Computed values

r2SCAN+rVV10 gives rhombohedral Br<sub>2</sub>La<sub>2</sub>Pb [R-3m] a m*<sub>DOS</sub> (electrons) of 1.5 m_e, a N<sub>c</sub> at 300 K of 4.6e+19 per cm³, an energy separation to the next conduction band of 1.11 eV, a m<sub>h</sub>* of 1.4 m_e, a hole density-of-states effective mass of 2.9 m_e and a N<sub>v</sub> at 300 K of 1.2e+20 per cm³. r2SCAN+rVV10 predicts that orthorhombic Ba<sub>2</sub>OSe [Cmc2<sub>1</sub>] has a m*<sub>DOS</sub> (electrons) of 0.46 m_e, a N<sub>c</sub> at 300 K of 7.9e+18 per cm³, an energy separation to the next conduction band of 0.88 eV, a m<sub>h</sub>* of 2.2 m_e, a hole density-of-states effective mass of 3.0 m_e and a N<sub>v</sub> at 300 K of 1.3e+20 per cm³. r2SCAN+rVV10 predicts that monoclinic BiCa<sub>3</sub>P [C2/c] has a m*<sub>DOS</sub> (electrons) of 0.20 m_e, a N<sub>c</sub> at 300 K of 2.3e+18 per cm³, an energy separation to the next conduction band of 0.14 eV, a m<sub>h</sub>* of 0.79 m_e, a hole density-of-states effective mass of 0.97 m_e and a N<sub>v</sub> at 300 K of 2.4e+19 per cm³. r²SCAN predicts that tetragonal BiFO<sub>2</sub>Zn [P4mm] has a m*<sub>DOS</sub> (electrons) of 0.40 m_e, a N<sub>c</sub> at 300 K of 6.3e+18 per cm³, an energy separation to the next conduction band of 4.14 eV, a m<sub>h</sub>* of 1.2 m_e, a hole density-of-states effective mass of 3.5 m_e and a N<sub>v</sub> at 300 K of 1.7e+20 per cm³. r2SCAN+rVV10 predicts that triclinic C<sub>20</sub>H<sub>16</sub>N<sub>2</sub>O<sub>8</sub> [P-1] has a m*<sub>DOS</sub> (electrons) of 3.8 m_e, a N<sub>c</sub> at 300 K of 1.8e+20 per cm³, an energy separation to the next conduction band of 1.27 eV, a m<sub>h</sub>* of 11 m_e, a hole density-of-states effective mass of 7.7 m_e and a N<sub>v</sub> at 300 K of 5.4e+20 per cm³. r2SCAN+U predicts that triclinic F<sub>3</sub>O<sub>3</sub>V<sub>2</sub> [P1] has a m*<sub>DOS</sub> (electrons) of 14 m_e, a N<sub>c</sub> at 300 K of 1.3e+21 per cm³, a splitting between the lowest CB and the next like-spin CB of 0.10 eV, a hole density-of-states effective mass of 17 m_e, a N<sub>v</sub> at 300 K of 1.8e+21 per cm³ and an E(VB) − E(VB−1) in the spin channel of the valence-band maximum of 0.02 eV. r2SCAN+rVV10 predicts that triclinic C<sub>6</sub>H<sub>6</sub>CeNO<sub>8</sub>S [P-1] has a m*<sub>DOS</sub> (electrons) of 9.1 m_e, a N<sub>c</sub> at 300 K of 6.9e+20 per cm³, a splitting between the lowest CB and the next like-spin CB of 0.07 eV, an energy of the opposite-spin conduction band minimum above the CBM of 0.01 eV, a hole density-of-states effective mass of 20 m_e and a N<sub>v</sub> at 300 K of 2.2e+21 per cm³. r²SCAN predicts that Mg3Al2N4 [C2/c] has a m*<sub>DOS</sub> (electrons) of 0.30 m_e, a N<sub>c</sub> at 300 K of 4e+18 per cm³, an energy separation to the next conduction band of 1.54 eV, a m<sub>h</sub>* of 1.6 m_e, a hole density-of-states effective mass of 4.6 m_e and a N<sub>v</sub> at 300 K of 2.5e+20 per cm³.